| formula | space group | system | functional | remark | result |
|---|---|---|---|---|---|
| SrPd2Si2 | I4/mmm | - | PET-OMAD-S (machine-learned potential) | - | V/N 18.1 Å^3/atom |
| C6Ta2Ti2VZr | P3m1, trigonal | -3% biaxial strain in the (0001) plane, other dimensions held | GGA-PBE | doubtful: it includes the strain energy of another functional's geometry | strain energy 77.16 meV/atom |
| Ge5Ni3O14Rb2 | P-1, triclinic | - | PBE+U | - | formation energy -1.92 eV atom⁻¹ |
| BaPb2S3 | P-3m1, trigonal | - | AM05 | doubtful | mean electronic dielectric constant ε∞ 9.458 |
| AlO3V | R32, rhombohedral | +2% uniaxial strain along [11-20] | GGA-PBEsol | - | magnetic moment per atom 0.40 μ_B/atom |
| Ba3S6W | Fm-3m, cubic | at 1.5 GPa | GGA-PBE | - | V/N 29.0 Å^3/atom |
| Al3As2P | P3m1, trigonal | - | GFN1-xTB (tight binding) | - | softest optical mode frequency at q = 0 (negative if unstable) 36.93 1/cm |
| LiO6RbTa2 | Amm2, orthorhombic | - | GGA-PBE | - | lattice parameter a 7.974 Å; lattice parameter b 5.677 Å; lattice parameter c 5.793 Å; mass per unit volume 6.969 g/cc; average nearest-neighbour interatomic distance 2.023 Å; smallest first-neighbour distance of lithium 1.944 Å |
| Fe3Co3Si2 | R3m | -4.5% biaxial strain in the (0001) plane | GGA-PBEsol | - | lattice parameter a 3.756 Å; lattice parameter c 19.98 Å; mass per unit volume 8.174 g/cc; average nearest-neighbour interatomic distance 2.314 Å; smallest first-neighbour distance of silicon 2.302 Å; distance from Si to its farthest first-shell neighbor 2.534 Å |
| SeSn | - | two-dimensional crystal, -1% biaxial strain in its plane | r2SCAN meta-GGA | doubtful: it relaxed to a cell whose proportions differ from the given one's by over 8% | me* 0.19 mₑ |
| ZrTiSi2 | Pmmn | on the lattice of ZrTiGe2 | GGA-PBEsol | - | electronic density of states near the Fermi level (within about 0.2 eV) 0.449 states/eV per atom |
| GaIn2N4Sc | Cm, monoclinic | -1.5% biaxial strain in the (001) plane, other dimensions held | DFT-LDA | - | me* 0.16 mₑ |
| ScIn2AlO6 | R3 | - | GGA-PBEsol | without LO-TO splitting | top zone-centre optical mode 631 1/cm |
| ordered Sn0.2Si0.8C | R3m, rhombohedral | - | GGA-PBE | - | mass per unit volume 4.163 g/cc; average nearest-neighbour interatomic distance 1.908 Å; lattice parameter a 3.196 Å; lattice parameter c 39.38 Å; average distance from the Sn site to its 4 nearest neighbors 2.103 Å |
| PbTi2SnO6 | P4/mmm | - | r²SCAN+rVV10 | doubtful | me* 0.69 mₑ |
| SSe5Sn4Te2 | P3m1, trigonal | - | PBE+D3(BJ) | - | formation energy -0.30 eV atom⁻¹ |
| Ba2Au3Sb3O8 | R32 | - | PW91 | - | V/N 16.6 Å^3/atom |
| NiSi | P6_3/mmc, hexagonal | - | r2SCAN meta-GGA | - | electronic density of states near the Fermi level (within about 0.2 eV) 0.424 states/eV per atom; avg. Fermi velocity vF 7.291 10⁵ m/s |
| AuGa3 | Amm2, orthorhombic | - | DFT-LDA | - | electronic density of states near the Fermi level (within about 0.2 eV) 0.365 states/eV per atom; avg. Fermi velocity vF 10.28 10⁵ m/s |
| MgPbSn2O6 | R3 | - | GGA-PBE | - | direction-averaged hole mass mh (harmonic mean) 2.020 mₑ |
| Cu6Sn5 | C2/c | -1% biaxial strain in the (001) plane | PET-MAD-S 1.6 (machine-learned potential) | - | strain energy 1.640 meV/atom; ⟨σ∥⟩ (tension positive) -1.510 GPa |
| SnSc2Se2Te2 | - | sheet | HSE06 hybrid DFT | doubtful | electron affinity (EA) 4.80 eV |
| O6Pb2TiZr | Amm2, orthorhombic | +2% uniaxial strain along [010] | WC | - | calculated E_gap 2.21 eV |
| Fe2Co2PtNi3 | Pmm2 | -2.4% uniaxial strain along [100] | GGA-PBE | - | V/N 11.8 Å^3/atom |